At the SevenNet-0 (machine-learned potential) level, the (110) surface of white tin (elemental tin) (d_slab = 8.2 Å) shows a surface energy per unit area of 0.37 J/m². As measured, Sn (I41/amd) has a mean surface energy of 0.685 J/m² (in Sn vapour, wire stretching). According to PBE, the (010) surface of TiTaSi4 (Amm2) (5.3 Å film) (remark: doubtful: it includes the strain energy of another functional's geometry) has a surface energy per unit area of 1.92 J/m². According to LDA, ZrTi5N6 (010) (C2/m) (d_slab = 4.6 Å) (remark: doubtful: it includes the strain energy of another functional's geometry) has a surface energy per unit area of 3.41 J/m². According to r2SCAN, the (010) surface of HfZrN2 (C2/m) (6.5 Å film) (remark: doubtful: it includes the strain energy of another functional's geometry) has a surface energy per unit area of 2.92 J/m². According to SevenNet-l3i5 (machine-learned potential), ε-iron monosilicide (001) (d_slab = 8.8 Å) has a surface energy per unit area of 1.79 J/m². According to PET-OMat-S (machine-learned potential), WC-type vanadium mononitride (11-20) (P-6m2) (d_slab = 6.8 Å) has a surface energy per unit area of 3.11 J/m². According to LDA, ZrTiN (010) (Cmmm) (d_slab = 15.4 Å) (remark: doubtful: it includes the strain energy of another functional's geometry) has a surface energy per unit area of 2.81 J/m². According to PBEsol, nickel monosilicide (010) (Pmmn) (d_slab = 11.4 Å) has a surface energy per unit area of 1.90 J/m². According to PBE, half-Heusler TiPtGe (110) (d_slab = 10.5 Å) (remark: doubtful: it includes the strain energy of another functional's geometry) has a surface energy per unit area of 1.94 J/m². At the MACE-MPA-0 (machine-learned potential) level, chalcopyrite magnesium silicon nitride (110) (I-42d) (d_slab = 6.5 Å) shows a surface energy per unit area of 2.22 J/m². At the MEAM (force field) level, Pt3Ni4 (100) (C2/m) (d_slab = 5.3 Å) shows a surface energy per unit area of 2.03 J/m². At the SevenNet-l3i5 (machine-learned potential) level, the (010) surface of HfZrO4 (Pmmn) (5.4 Å film) shows a surface energy per unit area of 1.61 J/m².